Calculated properties

Q: What does hybrid DFT (HSE06) give for the (110) surface of HfPd4Zn5 [P4/mmm] (4.4 Å film)?
A: The density of states within about 0.2 eV of the Fermi energy is 0.443 states/eV per atom.

Q: What does DFT (PBEsol) give for the (100) surface of CoPd3Ni4 [I4/mmm] (9.2 Å film)?
A: The density of states within about 0.2 eV of the Fermi energy is 1.433 states/eV per atom, the degree of spin polarisation around EF is -72.61 % and the largest on-site spin moment is 2.046 μ_B.

Task: estimate the WC result for the (0001) Ag3Sn surface [P6_3/mmc, No. 194] (9.5 Å thick film).
Answer: density of states within about 0.2 eV of the Fermi energy 0.259 states/eV per atom

Q: What does DFT (r2SCAN) give for Sc6ZnTe2 [P-62m, No. 189]?
A: The density of states within about 0.2 eV of the Fermi energy is 1.062 states/eV per atom.